First-principles data

Cr₂Al₃ [P4₁32, cubic], (001)-oriented surface, 12.9 Å thin film | PET-OMat-S (machine-learned potential) | E_surf: 1.75 J m-2
Mg3La3Ir2Au [P-62m], (10-10) surface, 13.1 Å film | DFT-HSE06 (remark: doubtful: it includes the strain energy of another functional's geometry) | E_surf: 0.88 J m-2
Ba2PtAl2 [R-3m], (11-20) surface, 6.4 Å film | DFT-r2SCAN (remark: doubtful: it includes the strain energy of another functional's geometry) | E_surf: 0.67 J m-2
CsRhSe₂ [P3̄m1, trigonal], (112̄0)-oriented surface, 11.6 Å thin film | DFT-PBEsol | E_surf: 0.51 J m-2